Q: What does PBEsol give for a (100)-oriented BFe surface in No. 63 (4.2 Å film)?
A: The density of states within about 0.2 eV of the Fermi level is 0.774 states/eV per atom, the spin polarisation near the Fermi level is -40.96 % and the largest spin moment on one atom is 1.774 μB.

Task: estimate the r²SCAN+rVV10 result for Co2Ga4IrNi in No. 166.
Answer: density of states within about 0.2 eV of the Fermi level 0.247 states/eV per atom, spin polarisation near the Fermi level 11.34 % and largest spin moment on one atom 1.098 μB

Q: What does r2SCAN give for Ir3Ru in No. 166?
A: The density of states within about 0.2 eV of the Fermi level is 0.884 states/eV per atom and the mean Fermi velocity is 6.697 10⁵ m/s.

Q: What does rev-vdW-DF2 give for the (110) surface of NbRu3Ge2 in P4/mmm (4.2 Å film)?
A: The density of states within about 0.2 eV of the Fermi level is 1.048 states/eV per atom.